DFT results

[PET-MAD-S 1.6 (machine-learned potential)] BGaP2 (P3m1): elastic stiffness constant C44 = 69.64 GPa, Hill-averaged Poisson ratio = 0.210, empirical Vickers hardness estimate = 12.19 GPa, polycrystalline longitudinal elastic wave velocity v_l = 7.646 km s⁻¹, aggregate shear-wave velocity V_S = 4.633 km s⁻¹, θ_D from elastic constants = 608.4 K
[r²SCAN] Cd3MgZn2O6 (P31m), (10-10) surface, 5.1 Å film: ionisation energy = 6.00 eV
[PBE0@PBE] (11-20) BaCaF4 surface (R-3m), 6.2 Å film: ionisation energy = 8.44 eV
[PBEsol+U] Ba3Hf2O9Zr (P4/mmm), Fe atom occupying a Hf lattice site, 1 in 4: net spin magnetic moment per cell = 4 Bohr magnetons, highest spin magnetic moment among all atomic sites = 3.624 Bohr magnetons
[DFT-LDA] PtSeTe (P3m1) (remark: doubtful: it includes the strain energy of another functional's geometry): E_form = -0.36 eV per atom
[optB86b-vdW] (001) Ge2HfSi4Ta2 surface (C222), 6.7 Å film: E_vac − E_F = 4.45 eV
[rev-vdW-DF2] ZrPtSi (F-43m), (110) surface, 6.4 Å film: E_vac − E_F = 4.14 eV
[GGA-PBE] Pd, (311)-oriented film, about 10 Å thick, with Cu for the outermost Pd: E_vac − E_F = 4.84 eV
[PBE+rVV10L] GeMoSi3W (P4mm), Re atom occupying a Mo lattice site, 1 in 4: density of states N(E) averaged over approximately E_F ± 0.4 eV = 0.164 states/eV per atom
[GGA-PBE] SnGeSe2 (Pmc21), sheet, 2 layers (remark: doubtful): ionisation energy = 4.72 eV
[HSE] Cd3S2Se (P3m1): theoretical smallest direct gap = 1.657 eV
[WC] (0001) C40 Si2V surface, 12.6 Å film (remark: doubtful: it includes the strain energy of another functional's geometry): specific surface energy = 2.33 J m⁻²